Q: What does MS-PBEl give for Nb₂TiMo intermetallic (#216)?
A: The average DOS within approximately ±0.2 eV of the Fermi level is 1.497 states/eV per atom and the mean carrier speed at the Fermi energy is 4.451 10⁵ m/s.

Q: What does LDA give for Ge₂S₃ (#166)?
A: The average DOS within approximately ±0.2 eV of the Fermi level is 0.329 states/eV per atom.